SrMgYWO6 (space group Cm)
functional: r²SCAN
DOS within ~0.2 eV of E$_F$: 0.464 states/eV per atom

BaCd$_5$ (space group P6/mmm)
functional: LDA
remark: doubtful
DOS within ~0.2 eV of E$_F$: 0.402 states/eV per atom

Ti$_2$RuZn (space group P4/mmm), under uniaxial strain of -2% in the [001] direction
functional: r²SCAN
DOS within ~0.2 eV of E$_F$: 0.394 states/eV per atom
average Fermi velocity: 3.472 10⁵ m/s
E$_{strain}$: 2.474 meV/atom
stress along the uniaxial loading direction (positive for tension): -2.768 GPa

LuZrN$_2$ (space group R$\bar{3}$m)
functional: rev-vdW-DF2
DOS within ~0.2 eV of E$_F$: 0.237 states/eV per atom
average Fermi velocity: 8.243 10⁵ m/s

2H-TaS$_2$, under uniaxial strain of -1.5% in the [11$\bar{2}$0] direction
functional: LDA (VWN)
DOS within ~0.2 eV of E$_F$: 0.778 states/eV per atom

Pt$_5$Ag (space group Cmmm), lattice fixed to that of Pt$_5$Cu
functional: LDA
DOS within ~0.2 eV of E$_F$: 1.091 states/eV per atom

NbMo$_5$Pt$_2$ (space group P$\bar{4}$m2)
functional: LDA
DOS within ~0.2 eV of E$_F$: 1.140 states/eV per atom

yuanjiangite (AuSn)
functional: SG4
DOS within ~0.2 eV of E$_F$: 0.320 states/eV per atom
average Fermi velocity: 11.35 10⁵ m/s

ScCoNiB$_2$ (space group I$\bar{4}$m2)
functional: GGA-PBEsol
DOS within ~0.2 eV of E$_F$: 0.404 states/eV per atom
isotropic shear modulus μ (Hill approximation): 151.6 GPa
modulus of elasticity (Hill average): 371.0 GPa
elastic stiffness coefficient c$_{11}$: 379.5 GPa
elastic stiffness coefficient c$_{12}$: 175.1 GPa
elastic stiffness coefficient c$_{13}$: 133.1 GPa

Ba$_2$ZnIn (space group P4/mmm)
functional: GGA-PBEsol
DOS within ~0.2 eV of E$_F$: 0.716 states/eV per atom
average Fermi velocity: 4.193 10⁵ m/s
isotropic shear modulus μ (Hill approximation): 16.32 GPa
modulus of elasticity (Hill average): 40.24 GPa
elastic stiffness coefficient c$_{11}$: 51.49 GPa
elastic stiffness coefficient c$_{12}$: 5.62 GPa

Y$_2$N (space group P$\bar{3}$m1)
functional: r²SCAN
DOS within ~0.2 eV of E$_F$: 1.051 states/eV per atom
average Fermi velocity: 2.545 10⁵ m/s
free-carrier plasma energy averaged over all directions: 3.161 eV
basal-plane Drude plasma energy ħω_p: 3.380 eV
Drude plasma energy ħω_p along the c axis: 2.669 eV
product of resistivity and electron mean free path, averaged over directions: 14.91 10⁻¹⁶ Ω m²

BaCu$_2$In (space group R$\bar{3}$m)
functional: r²SCAN
DOS within ~0.2 eV of E$_F$: 0.528 states/eV per atom
average Fermi velocity: 5.633 10⁵ m/s
free-carrier plasma energy averaged over all directions: 4.991 eV
basal-plane Drude plasma energy ħω_p: 5.940 eV
product of resistivity and electron mean free path, averaged over directions: 15.34 10⁻¹⁶ Ω m²
ab-plane ρ × λ: 11.25 10⁻¹⁶ Ω m²

IrAl (space group P3m1), lattice fixed to that of NiAl
functional: OFR2
DOS within ~0.2 eV of E$_F$: 0.514 states/eV per atom

Nb6AlBi (space group No. 200), at the lattice parameters of Nb6InBi
functional: HSE
DOS within ~0.2 eV of E$_F$: 1.017 states/eV per atom

SrSbAs (space group P3m1), lattice fixed to that of BaSbAs
functional: HSEsol
DOS within ~0.2 eV of E$_F$: 0.247 states/eV per atom

ordered ScP$_{0.25}$Sb$_{0.75}$ (space group Cmmm)
functional: GGA-PBEsol
DOS within ~0.2 eV of E$_F$: 0.196 states/eV per atom
isotropic shear modulus μ (Hill approximation): 41.83 GPa
modulus of elasticity (Hill average): 106.6 GPa
Voigt-Reuss-Hill Poisson ratio ν$_{VRH}$: 0.274
longitudinal sound speed in the polycrystalline material: 5.063 km/s
isotropic aggregate V$_S$: 2.825 km/s

TaW$_5$ (space group Cmmm)
functional: r²SCAN+D3(BJ)
DOS within ~0.2 eV of E$_F$: 0.341 states/eV per atom

ZrPt (space group Pmma), lattice fixed to that of TiPt
functional: HSE
DOS within ~0.2 eV of E$_F$: 0.505 states/eV per atom
average Fermi velocity: 6.194 10⁵ m/s

Li$_2$IrSb (space group F$\bar{4}$3m)
functional: WC
DOS within ~0.2 eV of E$_F$: 0.460 states/eV per atom
average Fermi velocity: 6.798 10⁵ m/s
isotropic shear modulus μ (Hill approximation): 36.15 GPa
modulus of elasticity (Hill average): 97.20 GPa
elastic stiffness coefficient c$_{11}$: 122.5 GPa
elastic stiffness coefficient c$_{12}$: 95.00 GPa

PdAuIn$_2$ (space group P$\bar{3}$m1), +3% (0001) biaxial strain, out-of-plane dimension fixed
functional: LDA+SOC
DOS within ~0.2 eV of E$_F$: 0.430 states/eV per atom
average Fermi velocity: 8.810 10⁵ m/s

V2TiSiC4 (space group P3m1), +2.25% uniaxial strain along [0001]
functional: GGA-PBEsol
DOS within ~0.2 eV of E$_F$: 0.543 states/eV per atom
E$_{strain}$: 4.179 meV/atom
stress along the uniaxial loading direction (positive for tension): 5.316 GPa

Sc$_2$NiAs (space group Amm2), (001) in-plane biaxial strain of -1%
functional: GGA-PBEsol
DOS within ~0.2 eV of E$_F$: 0.668 states/eV per atom
average Fermi velocity: 2.639 10⁵ m/s
E$_{strain}$: 2.361 meV/atom
average in-plane stress (σ$_{xx}$ + σ$_{yy}$)/2 (tensile > 0): -2.222 GPa

MgYPdAu (space group F$\bar{4}$3m)
functional: SG4
DOS within ~0.2 eV of E$_F$: 0.564 states/eV per atom
average Fermi velocity: 6.873 10⁵ m/s
free-carrier plasma energy averaged over all directions: 6.433 eV
product of resistivity and electron mean free path, averaged over directions: 9.024 10⁻¹⁶ Ω m²

SrCa$_2$Au$_3$ (space group P4/mmm)
functional: HSE
DOS within ~0.2 eV of E$_F$: 0.645 states/eV per atom